[PBE] Li2MoO4 (space group R3): magnetic moment = 0.0 μB/atom
[r²SCAN] ZnHfN2 (space group P3m1): magnetic moment = 0.0 μB/atom
[r2SCAN+U+rVV10] Ag3 Cl10 Li3 Mn2 (space group C2/m) (remark: the magnetic order is undecided): magnetic moment = 0.0 μB/atom
[r²SCAN] Mg2 Mn3 Pt5 (space group P4/m): magnetic moment = 0.0 μB/atom
[PBE] Cs2SCl4 (space group P4/mmm): magnetic moment = 0.0 μB/atom
[r2SCAN+U] Cr1 F7 Re1 (space group I4mm): magnetic moment = 0.0 μB/atom
[PBE] B2 Ni6 Re3 Ta7 (space group Amm2): magnetic moment = 0.0 μB/atom
[r²SCAN] Pa2Pt2Sn (space group Cmmm): magnetic moment = 0.0 μB/atom
[r2SCAN+rVV10] KSi2N3 (space group C2/c): magnetic moment = 0.0 μB/atom
[r²SCAN] strontium metatantalate (space group Pbam): magnetic moment = 0.0 μB/atom
[PBE] Ir3 Y1 (space group Pm-3m): magnetic moment = 0.0 μB/atom
[r2SCAN+U+rVV10] K3Mo2Br3Cl6 (space group P1): magnetic moment = 0.0 μB/atom
[r²SCAN] Au4 Li2 S3 (space group I-42m): magnetic moment = 0.0 μB/atom
[r²SCAN] hafnium oxysulfide (space group P213): magnetic moment = 0.0 μB/atom
[r2SCAN+U] Cs2 O9 V4 (space group I-42d): magnetic moment = 0.0 μB/atom
[HSE06] F5 K2 Ni1 (space group P4/mmm): magnetic moment = 0.0 μB/atom
[PBE] LiScIr2 (space group Fm-3m): magnetic moment = 0.0 μB/atom
[r²SCAN] Au3 Cu1 Li2 Sn2 (space group P3m1): magnetic moment = 0.0 μB/atom
[r2SCANh] F6 Ge1 Li1 Na1 (space group P-31c): magnetic moment = 0.0 μB/atom
[r2SCAN+rVV10] MgPtTeO6 (space group P312): magnetic moment = 0.0 μB/atom
[r2SCAN+U] Co1 Mg1 O2 (space group C2/c): magnetic moment = 0.0 μB/atom
[r2SCAN+rVV10] Al2 Pb1 Te4 (space group I422): magnetic moment = 0.0 μB/atom
[r2SCAN+rVV10] Cd5 Cs4 Cu2 Se8 (space group I222): magnetic moment = 0.0 μB/atom
[r²SCAN] Li2Fe2Sb3O12 (space group P2) (remark: the magnetic order is undecided): magnetic moment = 0.1 μB/atom
[r²SCAN] C6 Gd2 P1 (space group P-3m1): magnetic moment = 0.0 μB/atom
[r²SCAN] A15 Nb3Te: magnetic moment = 0.0 μB/atom
[r²SCAN] Be3 Fe1 (space group P63/mmc): magnetic moment = 0.5 μB/atom
[r²SCAN] lithium ozonide (space group Cm): magnetic moment = 0.0 μB/atom
[r2SCAN+rVV10] alfredopetrovite (Al2(SeO3)3·6H2O): magnetic moment = 0.0 μB/atom
[HSE06+D3] thallium monochloride (space group R-3m): magnetic moment = 0.0 μB/atom
[r²SCAN] As1 Na1 O6 Te1 (space group P312): magnetic moment = 0.0 μB/atom
[r²SCAN] Al1 Bi1 Mg2 O6 (space group R3): magnetic moment = 0.0 μB/atom